{"formula": "orthorhombic HfPtSi2", "sg": "Pmc2_1, #26", "case": "(010) facet, t_film = 13.6 Å", "xc": "PET-MAD-S 1.6 (machine-learned potential)", "E_surf [J m-2]": 3.0}
{"formula": "tetragonal Ge2IrNiPd2", "sg": "P-4m2, #115", "case": "(001) facet, t_film = 12.7 Å", "xc": "PET-OMat-S (machine-learned potential)", "E_surf [J m-2]": 1.1}